Simulation summary

At the vdW-DF-cx level, Sc2N [P-3m1, no. 164] (remark: without LO-TO splitting) shows a highest Γ-point phonon frequency of 466 cm-1.
According to PBEsol, SrB2C2 [P4/mbm, no. 127] (remark: without LO-TO splitting) has a highest Γ-point phonon frequency of 1261 cm-1.
According to r2SCAN, Co2N [Pnnm, no. 58] (+1.6% biaxial strain in the (001) plane) (remark: without LO-TO splitting) has a highest Γ-point phonon frequency of 598 cm-1.
At the HSE06 level, LuInV2O8 [I-4, no. 82] (remark: without LO-TO splitting) shows a highest Γ-point phonon frequency of 867 cm-1.